Computed values

Formula  System  Theory  Remark  Result
bare Ru(0001) surface  reaction HCOOH → O2CH* + H* (by O-H scission), supercell area of 1.01 nm²  optB88-vdW//r2SCAN+rVV10  not checked against measurements  reaction energy (from the separated reactants to the adsorbed products) -1.82 eV
NH₂/NH-terminated amorphous Si₃N₄ (4.3 NH₂/nm², 4.3 NH/nm²)  reaction [C2H3O2]* + MoF6 → F* + [C2H3O2]MoF5 at a full inhibitor layer of acetic acid (bound by AcOH + NH2* → C2H3O2* + NH3; 4.3 per nm²), less one molecule per cell,, supercell area of 1.16 nm²  optB88-vdW//r2SCAN+rVV10  not checked against measurements; its edge-sharing tetrahedra may be unusually reactive; one patch of a glass that a learned potential made; the by-product is still bonded; the slab has a lower form  reaction energy (from the separated reactants to an intermediate that still holds the by-product) 0.13 eV
the reaction Rh(acac)(cod)* + O* → Rh(acac)* + cyclo[CH(O)CH2CH2CHCHCH2CH2CH]* on Rh(211)  acac: acetylacetonate, cod: 1,5-cyclooctadiene  r2SCAN+rVV10//rev-vdW-DF2  this method puts whole depositions too far uphill; the slab's lower magnetic state isn't used  reaction energy (each species adsorbed separately) -0.44 eV
MgO (100) surface, no adsorbates  ligand transfer O* + CCl4 → O-CCl3* + Cl*, which hands Cl to a top Mg atom (originally bonded to 5 O), cell area 1.41 nm²  HSE06-D3(BJ)//r2SCAN+rVV10  not checked against measurements; the ligand ends on another atom  reaction energy (from the separated reactants to the product) -1.73 eV
vitreous ZrO$_2$  reaction Zr-O + HCl → Zr-Cl + H-O of one molecule with one Zr-O bond, for one 2 Å Zr–O bond chosen for its low-energy transition state, attacked Zr coordinated by 6 O, leaving O by 2 Zr, Zr–O–Zr angle 146°  r2SCAN on r2SCAN+rVV10 geometries  the same calculation in r2SCAN+rVV10 missed its lab check on reaction energies; a learned potential made the glass; other bonds change too; the search is unsure in glasses with a metal; the molecule falls apart with next to no barrier; the attacked bond doesn't fully break  reaction energy (from the free gas and the empty glass, negative if favourable) -0.08 eV
bond-breaking step that turns adsorbed CH₂NH₂ into adsorbed CHNH₂ plus hydrogen adatom on Al/Co-terminated CoAl(110)  -  r2SCAN+rVV10//rev-vdW-DF2  not checked against measurements; the slab's lower magnetic state isn't used  reaction energy (each species adsorbed separately) -0.45 eV
bond scission of adsorbed BHCl₂ that gives BHCl* and Cl* on molybdenum (321)  -  optB88-vdW//rev-vdW-DF2  not checked against measurements  reaction energy (each species adsorbed separately) -1.29 eV
SiHBr* → SiH* + Br* on the Si/Ti-terminated C54-TiSi₂(131) surface (lattice parameters a < b < c)  -  RPBE//rev-vdW-DF2  not checked against measurements  reaction energy (each species adsorbed separately) -0.62 eV
the reaction Ta(N(CH3)2)N* → Ta(N(CH3)2)* + N* on N-terminated ε-TaN(10-11)  -  rev-vdW-DF2  this method puts whole depositions too far uphill  reaction energy (each species adsorbed separately) 1.07 eV
the reaction SiH3Cl* → SiH3* + Cl* on Si-terminated NiSi2(111)  -  optB88-vdW//rev-vdW-DF2  not checked against measurements  reaction energy (each species adsorbed separately) -0.88 eV
H-covered Si(001)-2×1, with its top two layers of Ge  reaction H* + H* → H2(g) (recombinative desorption) with one atom from each of two neighbouring top atoms that aren't dimerised (GeH-H and GeH-H), surface supercell of 2.36 nm²  HSE06-D3(BJ)//r2SCAN+rVV10 with a ωB97M-V cluster correction  not checked against measurements  reaction energy (to the separated products) 0.03 eV; reaction energy (to the adsorbed products, before desorption) -0.02 eV; desorption energy of the gaseous product 0.05 eV
bare Cu(111) surface  reaction Hf(OtBu)4 → Hf(OtBu)3* + OtBu* (Hf(OtBu)4 = tetrakis(tert-butoxo)hafnium), supercell area of 1.48 nm²  rev-vdW-DF2//r2SCAN+rVV10  not checked against measurements  reaction energy (from the separated reactants to the adsorbed products, with the surface annealed) -1.26 eV